DFT results

| formula | system | functional | remark | result |
|---|---|---|---|---|
| amorphous In-Ga-Zn-O (In:Ga:Zn = 3:1:2) | In atom (bonded to 5 O at 2.08 to 2.32 Å), defect-free quenched configuration #2 | r2SCAN | such values missed their lab check, which had only other elements; a learned potential made the glass | quadrupole coupling constant C_Q of ¹¹⁵In 393 MHz; electric field gradient asymmetry parameter 0.32 |
| amorphous InGaZnO4 | O atom (bonded to 1 In, 1 Ga and 1 Zn; 3.78 Å from the defect) at interstitial H (charge +1; as a hydroxyl; nearest metals Ga at 2.5 Å, Zn at 2.6 Å, Zn at 2.7 Å, In at 2.7 Å and Zn at 3.1 Å) | HSE06 on r2SCAN geometries | such values missed their lab check; a learned potential made the glass | ¹⁷O quadrupolar coupling constant C_Q 3.43 MHz |